Computed values

## Zr at the Σ9 (114)[1-10] symmetric tilt grain boundary in bcc Mo, substituting for Mo 2.9 Å from the boundary plane, one solute atom per 0.84 nm²
r2SCAN meta-GGA results
remark: this method missed its lab check
impurity segregation energy with respect to the substitutional position in bulk Mo (negative = attractive): -0.05 eV